Calculated properties

crystal, system, functional, remark, (+1/-1) charge transition level above the VBM of orthorhombic HfO₂ [eV], (+1/-1) transition level below the conduction band minimum of orthorhombic HfO₂ [eV], "ε(+1/-1) − E_VBM, a-SiO₂ [eV]", "Ec − E(+1/-1), amorphous SiO₂ [eV]"
interstitial H near the interface of orthorhombic HfO2(100) on amorphous SiO2, "4.0 Å into the orthorhombic HfO2 from interface 2, bonded to 1 O at charge +1, bonded to 3 Hf at charge -1", HSE06, one site in one model; this method missed its lab check, 3.99, 2.04, 4.39, 3.08